First-principles data

Formula	Case	Functional	Remark	Ionization energy of occupied level 7, counted from the highest, degenerate levels grouped [eV]	Ionization energy of occupied level 8, counted from the highest, degenerate levels grouped [eV]	Ionization energy of occupied level 9, counted from the highest, degenerate levels grouped [eV]	Ionization energy of occupied level 10, counted from the highest, degenerate levels grouped [eV]
gaseous FeBr	name: iron monobromide	G0W0@ωB97X-D3(BJ)//ωB97X-D3(BJ)	not checked against measurements; a ground state's spin is unsure	13.4	14.5	15.1	23.2